Calculated properties

formula, system, method, remark, result
amorphous InGaZnO4 (a-InGaZnO4), "O atom (bonded to 2 Ga and 2 Zn; 2.75 Å from the defect) at interstitial H (charge +1; as a hydroxyl; nearest metals Zn at 2.3 Å, Zn at 2.3 Å, Zn at 2.5 Å, In at 2.6 Å and Ga at 2.9 Å)", r2SCAN, such values missed their lab check; a learned potential made the glass, NQCC C_Q for ¹⁷O 2.74 MHz; asymmetry parameter of the nuclear quadrupole interaction 0.49
amorphous In-Ga-Zn oxide (In:Ga:Zn = 1:3:6), "O atom (neighbours Ga at 1.89 Å (which has 4 O), Ga at 1.97 Å (3 O), Zn at 2.15 Å (5 O), Zn at 2.18 Å (4 O); 2.55 Å from the defect) at an O vacancy holding one H (charge -1; as H on metal; the missing O was bonded to 2 Ga and 1 Zn; nearest metals Ga at 1.8 Å, Zn at 2.0 Å, Ga at 2.4 Å, Zn at 2.5 Å and Zn at 3.1 Å)", LAK on r2SCAN geometries, "such values missed their lab check; a learned potential made the glass; it may ionize in a larger cell; metals trap two of the electrons, and in HSE06 such forms are almost never as stable as charge +1", NQCC C_Q for ¹⁷O -0.95 MHz; asymmetry parameter of the nuclear quadrupole interaction 0.47
amorphous In-Ga oxide (In:Ga = 1:1), "O atom (bonded to 1 In and 2 Ga; 2.51 Å from the defect) (the higher in coupling of 2 such) at interstitial H (charge -1; as H on metal; nearest metals Ga at 1.6 Å, In at 1.9 Å, Ga at 2.7 Å, In at 2.9 Å and Ga at 3.0 Å)", LAK on r2SCAN geometries, such values missed their lab check; a learned potential made the glass; usually not the lowest form at this charge, NQCC C_Q for ¹⁷O 4.98 MHz
non-crystalline In–Ga–Zn oxide with [In]:[Ga]:[Zn] = 1:3:2, "O atom (bonded to 3 Ga; 3.59 Å from the defect) at an O vacancy holding two H (charge 0; as two H on metals; the missing O was bonded to 1 In, 1 Ga and 2 Zn; nearest metals Zn at 1.7 Å, Ga at 1.9 Å, Zn at 2.3 Å, In at 2.4 Å and Zn at 3.5 Å)", LAK on r2SCAN geometries, such values missed their lab check; a learned potential made the glass, NQCC C_Q for ¹⁷O 5.02 MHz
non-crystalline In–Ga–Zn oxide with [In]:[Ga]:[Zn] = 2:2:1, "O atom (bonded to 1 In, 1 Ga and 1 Zn at 1.85 to 2.15 Å), undefected host, quenched structure no. 4", LAK on r2SCAN geometries, such values missed their lab check; a learned potential made the glass, NQCC C_Q for ¹⁷O 3.82 MHz
non-crystalline In–Ga–Zn oxide with [In]:[Ga]:[Zn] = 1:1:2, "O atom (bonded to 1 In, 1 Ga and 1 Zn at 1.91 to 2.17 Å), undefected host, quenched structure no. 4", HSE06 on r2SCAN geometries, "such values missed their lab check; a learned potential made the glass; the sign means little, as η is near 1", NQCC C_Q for ¹⁷O -2.21 MHz
non-crystalline In–Ga–Zn oxide with [In]:[Ga]:[Zn] = 1:2:1, "O atom (bonded to 1 In, 2 Ga and 1 Zn; to 1 In and 2 Ga without the defect; 3.65 Å from the defect) at interstitial H (charge -1; as a hydroxyl; nearest metals Zn at 2.3 Å, Ga at 2.4 Å, Zn at 2.9 Å, In at 2.9 Å and Ga at 3.0 Å)", LAK on r2SCAN geometries, "such values missed their lab check; a learned potential made the glass; metals trap two of the electrons, and in HSE06 such forms are almost never as stable as charge +1; includes a lasting rearrangement of the glass", NQCC C_Q for ¹⁷O -2.52 MHz
amorphous In-Ga-Zn oxide (In:Ga:Zn = 5:1:6), "O atom (bonded to 1 In and 2 Zn at 1.91 to 2.08 Å), defect-free, quenched sample 2", r2SCAN, such values missed their lab check; a learned potential made the glass, NQCC C_Q for ¹⁷O -3.19 MHz; asymmetry parameter of the nuclear quadrupole interaction 0.87
amorphous In-Ga-Zn oxide (In:Ga:Zn = 1:4:1), "O atom (bonded to 1 In, 1 Ga and 1 Zn; 2.94 Å from the defect) at an O vacancy holding one H (charge +1; as H on metal; the missing O was bonded to 1 In and 2 Ga; nearest metals Zn at 2.0 Å, In at 2.3 Å, Ga at 2.7 Å, Ga at 3.1 Å and Ga at 3.4 Å)", r2SCAN, such values missed their lab check; a learned potential made the glass; includes a lasting rearrangement of the glass, NQCC C_Q for ¹⁷O 5.37 MHz; asymmetry parameter of the nuclear quadrupole interaction 0.28
amorphous indium gallium oxide with an atomic In:Ga ratio of 2:1, "O atom (bonded to 3 In at 2.02 to 2.14 Å), undefected host, quenched structure no. 2", HSE06 on r2SCAN geometries, such values missed their lab check; a learned potential made the glass, NQCC C_Q for ¹⁷O 6.51 MHz
amorphous indium zinc oxide with an atomic In:Zn ratio of 1:3, "O atom (bonded to 2 In and 2 Zn; 3.64 Å from the defect) at an O vacancy (charge 0; the missing O was bonded to 1 In and 3 Zn; nearest metals Zn at 1.7 Å, In at 1.9 Å, Zn at 1.9 Å, Zn at 2.2 Å and Zn at 3.0 Å)", HSE06 on r2SCAN geometries, such values missed their lab check; a learned potential made the glass; it may ionize in a larger cell, NQCC C_Q for ¹⁷O 3.83 MHz
non-crystalline In–Ga–Zn oxide with [In]:[Ga]:[Zn] = 2:1:2, "O atom (bonded to 1 Ga and 3 Zn at 1.80 to 2.06 Å), undefected host, quenched structure no. 1", r2SCAN with semicore states, "such values missed their lab check; a learned potential made the glass; the sign means little, as η is near 1", NQCC C_Q for ¹⁷O 2.66 MHz
amorphous Ga-Zn oxide (Ga:Zn = 1:2), "O atom (of a hydroxyl; neighbours Zn at 1.97 Å (which has 4 O), Zn at 2.01 Å (5 O), Zn at 2.05 Å (4 O); H at 0.980 Å; 0.98 Å from the defect) at interstitial H (charge +1; as a hydroxyl; nearest metals Zn at 2.3 Å, Zn at 2.4 Å, Ga at 2.5 Å, Zn at 2.5 Å and Zn at 2.6 Å)", r2SCAN, such values missed their lab check; a learned potential made the glass, NQCC C_Q for ¹⁷O -5.02 MHz; asymmetry parameter of the nuclear quadrupole interaction 0.15
amorphous In-Ga oxide (In:Ga = 1:5), "O atom (bonded to 1 In and 2 Ga; 3.51 Å from the defect) at interstitial H (charge -1; as a hydroxyl; nearest metals Ga at 2.5 Å, In at 2.6 Å, Ga at 2.7 Å, Ga at 3.0 Å and Ga at 3.1 Å)", LAK on r2SCAN geometries, "such values missed their lab check; a learned potential made the glass; metals trap two of the electrons, and in HSE06 such forms are almost never as stable as charge +1", NQCC C_Q for ¹⁷O 4.36 MHz
non-crystalline In–Ga–Zn oxide with [In]:[Ga]:[Zn] = 5:1:3, "O atom (bonded to 2 In and 2 Zn; 3.28 Å from the defect) at interstitial H (charge -1; as a hydroxyl; nearest metals Zn at 2.5 Å, Zn at 2.6 Å, Zn at 2.6 Å, In at 2.9 Å and In at 2.9 Å)", r2SCAN, "such values missed their lab check; a learned potential made the glass; metals trap two of the electrons, and in HSE06 such forms are almost never as stable as charge +1; includes a lasting rearrangement of the glass; the sign means little, as η is near 1", NQCC C_Q for ¹⁷O -1.84 MHz; asymmetry parameter of the nuclear quadrupole interaction 1
non-crystalline In–Ga–Zn oxide with [In]:[Ga]:[Zn] = 2:1:1, "O atom (bonded to 2 In and 1 Ga; 3.69 Å from the defect) at an O vacancy (charge +2; the missing O was bonded to 4 In; nearest metals In at 2.1 Å, In at 2.2 Å, In at 2.6 Å, In at 2.9 Å and In at 3.5 Å)", HSE06 on r2SCAN geometries, such values missed their lab check; a learned potential made the glass, NQCC C_Q for ¹⁷O 5.05 MHz